{"compound": "Ga4AlP2As3", "space_group": "R3m", "system": "+0.5% biaxial strain in the (0001) plane", "method": "GFN1-xTB (tight binding)", "average volume per atom [Å3/atom]": 23.2}
{"compound": "Ca₅Fe₁₇Ge₈", "space_group": "Amm2", "method": "PBE", "average volume per atom [Å3/atom]": 16.0}
{"compound": "ordered ZnS₀.₈Se₀.₂", "space_group": "R3m", "method": "PW91", "average volume per atom [Å3/atom]": 20.6}
{"compound": "Pb₂Al", "space_group": "I4/mmm", "method": "PET-OMat-S (machine-learned potential)", "average volume per atom [Å3/atom]": 27.9}
{"compound": "Ti₂Au₃In₃", "space_group": "Amm2", "system": "pressurized to 1.5 GPa", "method": "PBEsol", "average volume per atom [Å3/atom]": 18.1}
{"compound": "LiAg2Sb", "space_group": "Fm-3m", "method": "r2SCAN+D3(BJ)", "average volume per atom [Å3/atom]": 18.4}
{"compound": "Sr₂IrVO₆", "space_group": "I4/m", "method": "PET-OMat-S (machine-learned potential)", "average volume per atom [Å3/atom]": 12.2}
{"compound": "Mn₃CoNi₄", "space_group": "Cmmm", "system": "under biaxial strain of -0.8% in the (001) plane", "method": "PBE", "average volume per atom [Å3/atom]": 11.8}